{"formula": "electron-impact dissociative attachment of MnOBr gas forming MnO and Br⁻", "xc": "CCSD(T)//ωB97X-D3(BJ)", "remark": "not checked against measurements", "thermodynamic threshold (T = 0 K) [eV]": -0.15}
{"formula": "gas-phase electron-impact dissociative ionization e + SbH2F → SbHF⁺ + H + 2e", "xc": "r2SCAN-D4//ωB97X-D3(BJ)", "remark": "not checked against measurements", "thermodynamic threshold (T = 0 K) [eV]": 11.47}
{"formula": "gas-phase dissociative electron attachment e⁻ + GeCl3(Me-amd) → GeCl2(Me-amd) + Cl⁻", "case": "Me-amd: N,N'-dimethylacetamidinato", "xc": "ωB97M-V//ωB97X-D3(BJ)", "remark": "not checked against measurements", "thermodynamic threshold (T = 0 K) [eV]": 0.17}
{"formula": "the gas-phase dissociative electron attachment e⁻ + MoH2F2 → MoHF2⁻ + H", "xc": "B2GP-PLYP-D3(BJ)//ωB97X-D3(BJ)", "remark": "not checked against measurements; a ground state's spin is unsure", "thermodynamic threshold (T = 0 K) [eV]": 1.19}
{"formula": "gas-phase CF3⁺ formation via e⁻ + C2F5Cl → CF2Cl + CF3⁺ + 2e⁻", "case": "parent molecule: chloropentafluoroethane", "xc": "ωB97M-V//ωB97X-D3(BJ)", "thermodynamic threshold (T = 0 K) [eV]": 12.94}
{"formula": "the gas-phase dissociative ionization e⁻ + HfCl(NH2)3 → Hf(NH2)3 + Cl⁺ + 2 e⁻", "xc": "PBE0-D3(BJ)//ωB97X-D3(BJ)", "remark": "not checked against measurements", "thermodynamic threshold (T = 0 K) [eV]": 18.40}
{"formula": "the gas-phase ion-pair formation e⁻ + MgCl(NEt2) → MgCl⁻ + NEt2⁺ (rearranged) + e⁻", "xc": "PBE0-D3(BJ)//ωB97X-D3(BJ)", "remark": "not checked against measurements", "thermodynamic threshold (T = 0 K) [eV]": 6.48}
{"formula": "gas-phase reaction e + AlH2(NiPr2) → AlH(NiPr2) + H⁺ + 2e", "xc": "PBE0-D3(BJ)//ωB97X-D3(BJ)", "remark": "not checked against measurements", "thermodynamic threshold (T = 0 K) [eV]": 17.05}
{"formula": "the gas-phase dissociative ionization e⁻ + NbOF3 → NbF3⁺ + O + 2 e⁻", "xc": "ωB97M-V//ωB97X-D3(BJ)", "remark": "not checked against measurements", "thermodynamic threshold (T = 0 K) [eV]": 15.92}
{"formula": "the gas-phase dissociative ionization e⁻ + ZnH(hmds) → Zn(hmds) + H⁺ + 2 e⁻", "case": "hmds: bis(trimethylsilyl)amido", "xc": "r2SCAN-D4//ωB97X-D3(BJ)", "remark": "not checked against measurements", "thermodynamic threshold (T = 0 K) [eV]": 17.03}
{"formula": "gas-phase dissociative electron attachment e⁻ + NEtMe → MeN=CH2 + CH3⁻", "case": "parent molecule: ethylmethylaminyl radical", "xc": "PBE0-D3(BJ)//ωB97X-D3(BJ)", "remark": "not checked against measurements", "thermodynamic threshold (T = 0 K) [eV]": 1.25}
{"formula": "reaction AlCl2(NH3)(g) + e⁻ → AlCl2⁻(g) + NH3⁺(g) + e⁻", "xc": "CCSD(T)//ωB97X-D3(BJ)", "remark": "not checked against measurements", "thermodynamic threshold (T = 0 K) [eV]": 8.97}